As on Si's site next to interstitial Cl in diamond cubic Si (space group Fd-3m) (net spin 1 μB at charge +1 and 0 μB at charge 0, in a metastable form at charge +1) was studied in HISS (remark: it has rearranged away from the named sites; one charge is never the lowest (negative U); such values missed their lab check), where its relaxation energy in charge state +1, from the equilibrium geometry of charge state 0 equals 0.31 eV, its Huang-Rhys parameter for charge state +1, from the relaxed geometry of charge state 0 equals 18, its effective phonon energy ħΩ in charge state +1, along the +1/0 configuration coordinate equals 17 meV, its relaxation energy in charge state 0, from the equilibrium geometry of charge state +1 equals 0.36 eV, its Huang-Rhys parameter for charge state 0, from the relaxed geometry of charge state +1 equals 19 and its effective phonon energy ħΩ in charge state 0, along the +1/0 configuration coordinate equals 19 meV.